DFT results

Q: What does r²SCAN+D3(BJ) give for Al2B3As3Sb2 (space group Imm2)?
A: The heat of formation is 0.11 eV atom⁻¹.

Task: estimate the r²SCAN+D3(BJ)-ATM result for pyrite PtN2.
Answer: calculated largest gap near E_F 1.701 eV and calculated highest occupied to lowest unoccupied eigenvalue gap 1.701 eV

Q: What does HSE03 give for the (110) surface of Ti2VFe (space group P4/mmm) (d_slab = 4.1 Å) (remark: doubtful: it includes the strain energy of another functional's geometry)?
A: The surface energy γ is 2.33 J m-2.

Task: estimate the vdW-DF-cx result for AgCu2AuSn2 (space group C2/c).
Answer: DOS within ~0.4 eV of E_F 0.331 states/eV per atom